DFT results

According to PBE, ordered La₄N₂S₁.₅Se₁.₅ (Pm) has an average electron effective mass of 0.88 mₑ.